Simulation summary

TlZnCl3 [C2/m]; HSE06; shortest interatomic distance d_min: 2.229 Å
Ba2Mg2Ga [C2/c]; r²SCAN; shortest interatomic distance d_min: 2.884 Å
monoclinic BeZn₃SeTe₃ [Cm]; HSE06; shortest interatomic distance d_min: 2.295 Å
Pb3Sn2Se2Te3 [C2/m]; r²SCAN; shortest interatomic distance d_min: 3.011 Å
monoclinic Ag₂HgGeS₃Te [Cm]; HSE06; shortest interatomic distance d_min: 2.234 Å
monoclinic La₆PAs₅ [C2/m]; r²SCAN; shortest interatomic distance d_min: 3.061 Å
monoclinic Zr₂S₃ [C2/m]; r²SCAN; shortest interatomic distance d_min: 2.531 Å
monoclinic Y₂Cu₂O₅ [C2/m]; r²SCAN; shortest interatomic distance d_min: 1.872 Å